Calculated properties

| Crystal | Space group | Case | Functional | Remark | Result |
|---|---|---|---|---|---|
| NiHCl* on Al-terminated Ni2Al3(10-11) | - | - | rev-vdW-DF2 | this method missed its lab check | formation energy (against Ni(s) and HCl(g)) -2.65 eV |
| 3C-SiC | F-43m | Mg on C's site, neutral, Mg relaxed off the site, like an interstitial beside a vacancy, 1e20 defects/cm³ | PBEsol (partly with r²SCAN force constants) + T-matrix and Boltzmann transport | the same calculation in r2SCAN missed its lab check; from a small supercell, whose images affect the defect strongly | mean phonon-defect scattering rate (2 THz) 1.7 ns⁻¹; mean phonon-defect scattering rate (3 THz) 18 ns⁻¹; mean phonon-defect scattering rate (4 THz) 270 ns⁻¹; mean phonon-defect scattering rate (6 THz) 130 ns⁻¹; mean phonon-defect scattering rate (8 THz) 210 ns⁻¹; mean phonon-defect scattering rate (12 THz) 230 ns⁻¹ |